When intragranular diffusion of Th in bulk Ir is calculated with RPBE (remark: the same calculation in r2SCAN missed its lab check), the substitutional thorium energy relative to the most stable thorium state there is 0.00 eV and the energy of the Th_Ir–v_Ir pair above the most favourable Th configuration there is 0.51 eV.